| Crystal | Space group | Case | Functional | Result |
|---|---|---|---|---|
| monoclinic hafnium oxide | - | W-Sc pair (W<sub>Hf</sub>–Sc<sub>Hf</sub>), charge +2, spin 1/2, about C1 symmetry, nucleus: Hf with 7 O at 2.04 to 2.25 Å, 2.25 Å from the atom with the most spin | DFT-HSE06 | spin-up minus spin-down electron count in the atom's Voronoi cell -0.011 electrons; site-projected net spin of p character (PAW sphere) -0.001 electrons; d-projected spin magnetization within the atom's PAW sphere -0.011 electrons |
| 3C-SiC | F-43m | B on Si's site next to B on Si's site, 3C polytype, charge -1, spin 1/2, about Cs symmetry, nucleus: Si with 4 C at 1.87 to 1.90 Å, 1.87 Å from the atom with the most spin, mean of 2 alike | PBEsol on HSE06 geometries | spin-up minus spin-down electron count in the atom's Voronoi cell 0.013 electrons |